HSE06 ΔSCF on r2SCAN geometries gives a silicon antisite on the carbon site adjacent to an oxygen-for-carbon substitution in 4H-carborundum (4H polytype, charge 0, on the C site with 4 Si at 1.89 Å, atom: Si with 4 Si at 2.17 to 2.21 Å, part of the defect) (remark: such values missed their lab check; the frozen core may make Si's shifts 10 to 20% too large) a Si 2p BE shift referenced to the mean over Si sites in the pristine host of -2.82 eV.

r2SCAN ΔSCF on HSE06 geometries predicts that a Si atom (bonded to 1 B at 2.07 Å and 3 Si at 2.36 to 2.40 Å; bonded to the added B; 0.8 Å into the Si from the interface) at a Si dangling bond (backed by two O and one Si) with B in place of the Si (charge 0; 1.0 Å into the amorphous SiO2 from the interface) in a stack of SiO2-covered Si(110) (remark: atoms' shifts narrowly missed their lab check; one small model of the interface; the frozen core made Si's shifts 12% too large in test molecules) has a Si 2p core-level binding-energy shift ΔE_B from the average peak position inside the pristine silicon of -0.13 eV.